First-principles data

Zr2Mn3Ru (space group P63/mmc) was studied in DFT-r2SCAN, where its EFG tensor eigenvalue V_zz for Zr equals -2.47 ×10²¹ V/m², its η of the EFG at Zr equals 0.17, its Zr NQCC (absolute value) equals 10.5 MHz, its frequency of the uppermost Zr NQR line equals 3.14 MHz, its EFG tensor eigenvalue V_zz for Mn equals 2.34 ×10²¹ V/m² and its η of the EFG at Mn equals 0.56. KTl2SrBr5 (space group Cmc21) was studied in r2SCAN+rVV10, where its EFG tensor eigenvalue V_zz for K equals -2.05 ×10²¹ V/m², its η of the EFG at K equals 0.81, its K NQCC (absolute value) equals 2.99 MHz, its frequency of the uppermost K NQR line equals 1.65 MHz, its EFG tensor eigenvalue V_zz for Sr equals 1.67 ×10²¹ V/m² and its η of the EFG at Sr equals 0.23. Within r2SCAN+rVV10, BiLaSe₄Tl₂ (space group P2/m) is found to have an EFG tensor eigenvalue V_zz for La of 3.72 ×10²¹ V/m², a η of the EFG at La of 0.03, a La NQCC (absolute value) of 18.5 MHz, a frequency of the uppermost La NQR line of 3.97 MHz, an EFG tensor eigenvalue V_zz for Bi of 5.31 ×10²¹ V/m² and a η of the EFG at Bi of 0.80. BaRuZn₃ (space group Imma) was studied in DFT-r2SCAN, where its EFG tensor eigenvalue V_zz for Ba equals -3.18 ×10²¹ V/m², its η of the EFG at Ba equals 0.15, its Ba NQCC (absolute value) equals 18.1 MHz, its frequency of the uppermost Ba NQR line equals 9.11 MHz, its EFG tensor eigenvalue V_zz for Ru equals 4.03 ×10²¹ V/m² and its η of the EFG at Ru equals 0.02. Cd₂CsF₆Rb (space group P4/mmm) was studied in DFT-r2SCAN, where its EFG tensor eigenvalue V_zz for Cs equals -0.119 ×10²¹ V/m², its η of the EFG at Cs equals 0.00, its Cs NQCC (absolute value) equals 0.0099 MHz, its frequency of the uppermost Cs NQR line equals 0.0021 MHz, its EFG tensor eigenvalue V_zz for Rb equals 0.114 ×10²¹ V/m² and its η of the EFG at Rb equals 0.00. Within DFT-r2SCAN, BaGaRhZn₂ (space group P4/mmm) is found to have an EFG tensor eigenvalue V_zz for Ba of 0.01 ×10²¹ V/m², an EFG tensor eigenvalue V_zz for Rh of 1.49 ×10²¹ V/m², a η of the EFG at Rh of 0.00, an EFG tensor eigenvalue V_zz for Zn of -13.8 ×10²¹ V/m², a η of the EFG at Zn of 0.08 and a Zn NQCC (absolute value) of 40.7 MHz. Within DFT-r2SCAN, Cu₂S₃Si (space group Imm2) is found to have an EFG tensor eigenvalue V_zz for Cu of 1.81 ×10²¹ V/m², a η of the EFG at Cu of 0.40, a Cu NQCC (absolute value) of 9.62 MHz, a frequency of the uppermost Cu NQR line of 4.94 MHz, an EFG tensor eigenvalue V_zz for Si of -3.96 ×10²¹ V/m² and a η of the EFG at Si of 0.36. Within DFT-r2SCAN, Co₅LiS₈ (space group F4̄3m) is found to have an EFG tensor eigenvalue V_zz for Li of 0.00 ×10²¹ V/m². Ca₂LaZn₃ (space group Cmmm) was studied in DFT-r2SCAN, where its EFG tensor eigenvalue V_zz for La equals -0.90 ×10²¹ V/m², its η of the EFG at La equals 0.72, its La NQCC (absolute value) equals 4.47 MHz and its frequency of the uppermost La NQR line equals 0.905 MHz. Within r2SCAN+rVV10, KMnThSe4 (space group P21/m) is found to have an EFG tensor eigenvalue V_zz for K of -1.12 ×10²¹ V/m², a η of the EFG at K of 0.82, a K NQCC (absolute value) of 1.63 MHz, a frequency of the uppermost K NQR line of 0.903 MHz, an EFG tensor eigenvalue V_zz for Mn of 5.57 ×10²¹ V/m² and a η of the EFG at Mn of 0.87. Within DFT-r2SCAN, Ba₃O₉TiWZn (space group P6₃mc) is found to have an EFG tensor eigenvalue V_zz for Zn of 0.90 ×10²¹ V/m², a η of the EFG at Zn of 0.00, a Zn NQCC (absolute value) of 2.65 MHz, a frequency of the uppermost Zn NQR line of 0.796 MHz, an EFG tensor eigenvalue V_zz for Ti of 2.20 ×10²¹ V/m² and a η of the EFG at Ti of 0.00. BaCaLa₂Pt (space group P4/mmm) was studied in DFT-r2SCAN, where its EFG tensor eigenvalue V_zz for Ba equals 0.89 ×10²¹ V/m², its η of the EFG at Ba equals 0.00, its Ba NQCC (absolute value) equals 5.06 MHz, its frequency of the uppermost Ba NQR line equals 2.53 MHz, its EFG tensor eigenvalue V_zz for Ca equals -6.33 ×10²¹ V/m² and its η of the EFG at Ca equals 0.00. Within DFT-r2SCAN, Pd₃S₄Y (space group Pm3̄n) is found to have an EFG tensor eigenvalue V_zz for Y of 0.00 ×10²¹ V/m², an EFG tensor eigenvalue V_zz for S of -10.3 ×10²¹ V/m², a η of the EFG at S of 0.00, a S NQCC (absolute value) of 17.2 MHz and a frequency of the uppermost S NQR line of 8.61 MHz. BaBe(AsO4)F (space group Cc) was studied in DFT-r2SCAN, where its EFG tensor eigenvalue V_zz for F equals 4.58 ×10²¹ V/m² and its η of the EFG at F equals 0.19. InRh₂Zn (space group P4/mmm) was studied in DFT-r2SCAN, where its EFG tensor eigenvalue V_zz for Rh equals -1.85 ×10²¹ V/m², its η of the EFG at Rh equals 0.27, its EFG tensor eigenvalue V_zz for Zn equals -0.44 ×10²¹ V/m², its η of the EFG at Zn equals 0.00, its Zn NQCC (absolute value) equals 1.29 MHz and its frequency of the uppermost Zn NQR line equals 0.386 MHz. Within r2SCAN+rVV10, AsCl₄Tl (space group P2₁/c) is found to have an EFG tensor eigenvalue V_zz for Tl of 3.52 ×10²¹ V/m², a η of the EFG at Tl of 0.81, an EFG tensor eigenvalue V_zz for As of -12.2 ×10²¹ V/m², a η of the EFG at As of 0.16, an As NQCC (absolute value) of 92.0 MHz and a frequency of the uppermost As NQR line of 46.2 MHz. Within DFT-r2SCAN, C15 Au₂Bi is found to have an EFG tensor eigenvalue V_zz for Bi of 0.00 ×10²¹ V/m². Within r2SCAN+U, A-site-ordered perovskite YCu3Mn4O12 (space group Im-3) is found to have an EFG tensor eigenvalue V_zz for Y of 0.00 ×10²¹ V/m², an EFG tensor eigenvalue V_zz for Cu of -9.28 ×10²¹ V/m², a η of the EFG at Cu of 0.28, a Cu NQCC (absolute value) of 49.4 MHz, a frequency of the uppermost Cu NQR line of 25.0 MHz and an EFG tensor eigenvalue V_zz for Mn of -1.27 ×10²¹ V/m². Al₂GaY (space group Cmcm) was studied in DFT-r2SCAN, where its EFG tensor eigenvalue V_zz for Y equals 0.63 ×10²¹ V/m², its η of the EFG at Y equals 0.55, its EFG tensor eigenvalue V_zz for Ga equals 7.28 ×10²¹ V/m², its η of the EFG at Ga equals 0.29, its Ga NQCC (absolute value) equals 30.1 MHz and its frequency of the uppermost Ga NQR line equals 15.3 MHz. AuPaRu₂ (space group P4/mmm) was studied in DFT-r2SCAN, where its EFG tensor eigenvalue V_zz for Ru equals -8.00 ×10²¹ V/m², its η of the EFG at Ru equals 0.08, its Ru NQCC (absolute value) equals 89.0 MHz and its frequency of the uppermost Ru NQR line equals 26.7 MHz. NbP₂Se₆ (space group P1) was studied in r2SCAN+rVV10, where its EFG tensor eigenvalue V_zz for Nb equals 8.02 ×10²¹ V/m², its η of the EFG at Nb equals 0.26, its Nb NQCC (absolute value) equals 62.0 MHz and its frequency of the uppermost Nb NQR line equals 10.3 MHz. Sr2CaPt9 (space group R-3m) was studied in DFT-r2SCAN, where its EFG tensor eigenvalue V_zz for Sr equals 0.21 ×10²¹ V/m², its η of the EFG at Sr equals 0.00, its Sr NQCC (absolute value) equals 1.58 MHz, its frequency of the uppermost Sr NQR line equals 0.263 MHz, its EFG tensor eigenvalue V_zz for Ca equals 3.59 ×10²¹ V/m² and its η of the EFG at Ca equals 0.00. Sc2CH2 (space group P-3m1) was studied in DFT-r2SCAN, where its EFG tensor eigenvalue V_zz for H equals 0.07 ×10²¹ V/m², its η of the EFG at H equals 0.00, its H NQCC (absolute value) equals 0.0048 MHz and its frequency of the uppermost H NQR line equals 0.0036 MHz. Within r2SCAN+rVV10, C₇H₁₉Cl₂CuN₃ (space group P1̄) is found to have an EFG tensor eigenvalue V_zz for Cu of -10.8 ×10²¹ V/m², a η of the EFG at Cu of 0.20, a Cu NQCC (absolute value) of 57.4 MHz and a frequency of the uppermost Cu NQR line of 28.9 MHz.